Computed values

| formula | space group | method | computed E_g (freestanding monolayer) [eV] |
|---|---|---|---|
| Hg(SCN)2 | C2/m | optB86b-vdW | 2.46 |